Simulation summary

fluorine-modified monoclinic HfO$_{2}$($\bar{1}$11) (formerly bare, O substituted by 2 F, 0.8 per nm²), recoil ejection of HfF from the surface, Hf at z$_{top}$ − 1.59 Å (z$_{top}$ = highest atom), HfF kicked as one unit along the outward normal with its shared ligands, bonded to the surface via 6 Hf-O and 2 F-Hf, A = 1.31 nm², T = 0 K, 22.75 eV recoil, single trajectory / r²SCAN molecular dynamics (remark: may be off, as the trajectory didn't conserve energy well) / potential energy gain after 12.67 fs: 1.73 eV / potential energy gain after 22.8 fs: 3.36 eV / potential energy gain after 35.78 fs: 5.39 eV / potential energy gain after 49.22 fs: 7.02 eV / potential energy gain after 64.9 fs: 8.98 eV / potential energy gain after 82.01 fs: 11.10 eV
restructured form of amorphous SiO$_{2}$ with OH, subsequently with OH swapped for Cl at 0.7/nm², recoil ejection of Cl from the surface, single trajectory, Cl bonded to 1 surface Si atom and 0.81 Å lower than the highest atom, given 6.207 eV of kinetic energy along the outward normal, 1.45 nm² supercell, T = 0 K / r²SCAN molecular dynamics (remark: a learned potential made the glass) / potential energy gain after 10.3 fs: 1.16 eV / potential energy gain after 19.3 fs: 2.37 eV / potential energy gain after 32.8 fs: 3.71 eV / potential energy gain after 49.3 fs: 4.52 eV / potential energy gain after 73.3 fs: 5.06 eV / potential energy gain after 104.8 fs: 5.15 eV